At the derived from our DFT code (r2SCAN) and from the RPA on formation and cohesion (on r2SCAN's orbitals) level, antifluorite Ag$_{2}$Te shows a RPA formation energy minus that of the density functional of 0.021 eV atom⁻¹.
At the derived from our DFT code (r2SCAN) and from the RPA on formation and cohesion (on r2SCAN's orbitals) level, Al$_{2}$Cr$_{5}$C$_{3}$ (space group R$\bar{3}$m, No. 166) shows a RPA formation energy minus that of the density functional of -0.025 eV atom⁻¹.
According to derived from our DFT code (r2SCAN) and from the RPA on formation and cohesion (on r2SCAN's orbitals), HfP2S6 (space group Fdd2) has a RPA formation energy minus that of the density functional of 0.061 eV atom⁻¹.
At the derived from VASP (r2SCAN) and from the RPA on formation and cohesion (on r2SCAN's orbitals) level, CaLiAs (space group Pnma, No. 62) shows a RPA formation energy minus that of the density functional of 0.055 eV atom⁻¹.